DFT results

crystal	symmetry	system	functional	remark	result
tetragonal Ca₅SbP₂	I4/mcm, No. 140	neutral V_Ca defect (3-fold site), supercell of 32 atoms	r2SCAN	-	density of states within about 0.4 eV of the Fermi level 0.214 states/eV per atom
Rb2CdSnCl6	R-3	(10-10) surface, 8.7 Å film	r2SCAN	-	mean distance to the nearest neighbour 2.660 Å; distance between the film's outermost nuclei 8.355 Å; shortest distance between two atoms 2.419 Å
Mg2Pd3Sb	P-3m1	(10-10) surface, 7.8 Å film	LDA	doubtful: it includes the strain energy of another functional's geometry	surface energy 1.4 J/m²
GaAlBi2	R3m	-	HISS	-	density of states within about 0.2 eV of the Fermi level 0.013 states/eV per atom